DFT results

When Mo<sub>3</sub>SnSe<sub>8</sub> [Pmm2, orthorhombic] (at the lattice parameters of Mo<sub>3</sub>SnS<sub>8</sub>) is calculated with rev-vdW-DF2, the average nearest-neighbour interatomic distance is 2.534 Å and the average Se-site bond length (3 nearest neighbors) is 2.563 Å.

When Cs<sub>2</sub>YAsSe [P-6m2, hexagonal] (+2.4% strain along [11-20], no Poisson relaxation) is calculated with PBEsol, the average nearest-neighbour interatomic distance is 3.134 Å, the minimum first-shell distance around As is 2.760 Å and the largest As–ligand distance in the first coordination shell is 2.764 Å.

When rhombohedral lanthanum gallium oxide [R-3c, rhombohedral] (at the lattice parameters of LaTiO<sub>3</sub>) is calculated with PBEsol, the average nearest-neighbour interatomic distance is 2.076 Å and the average Ga-site bond length (6 nearest neighbors) is 1.994 Å.

We ran PBEsol on lanthanum lutetium oxide (LaLuO<sub>3</sub>) [P3m1, trigonal] (+2% strain along [0001], no Poisson relaxation) and found that its average nearest-neighbour interatomic distance is 2.280 Å, its minimum first-shell distance around Lu is 2.160 Å and its largest Lu–ligand distance in the first coordination shell is 2.195 Å.

We ran r²SCAN on Ta2Nb3TiC6 [Pm] (-3.6% uniaxial strain along [010], other dimensions held) and found that its average nearest-neighbour interatomic distance is 2.177 Å, its minimum first-shell distance around Ta is 2.176 Å and its largest Ta–ligand distance in the first coordination shell is 2.237 Å.

When FePdNi2 [Pmm2] (+1.5% shear strain between [010] and [100]) is calculated with PBEsol, the average nearest-neighbour interatomic distance is 2.493 Å, the minimum first-shell distance around Ni is 2.444 Å and the largest Ni–ligand distance in the first coordination shell is 2.672 Å.

We ran PBE on TiWRuAg [P4mm, tetragonal] (at the lattice parameters of TiWRuCu) and found that its average nearest-neighbour interatomic distance is 2.611 Å and its average Ag-site bond length (14 nearest neighbors) is 2.863 Å.

We ran r²SCAN on TaNbO<sub>5</sub> [P2/m, monoclinic] (shear strain of +1.5% between the [001] and [010] directions) and found that its average nearest-neighbour interatomic distance is 1.934 Å, its minimum first-shell distance around Nb is 1.863 Å and its largest Nb–ligand distance in the first coordination shell is 2.094 Å.